DFT results

| Compound | Space group | System | Functional | Density of states within about 0.4 eV of the Fermi energy [states/eV per atom] |
|---|---|---|---|---|
| Co4Ge2La3ScSi2 | I4mm | - | r2SCAN+rVV10 | 0.550 |
| InNTi2 | P6_3/mmc | Hf_In, with 25% hafnium | PBEsol | 0.640 |